Computed values

* amorphous InGaZnO4 of low density (5.24 g/cm³), O atom (bonded to 1 Ga and 2 Zn; to 1 In, 1 Ga and 1 Zn without the defect; 1.63 Å from the defect) at an O vacancy (charge +2; the missing O was bonded to 1 In, 2 Ga and 1 Zn; nearest metals Ga at 1.9 Å, Ga at 2.0 Å, Zn at 2.1 Å, In at 2.5 Å and Zn at 3.7 Å): HSE06 on r2SCAN geometries (remark: such values missed their lab check; a learned potential made the glass; includes a lasting rearrangement of the glass) ¹⁷O C_Q 5.74 MHz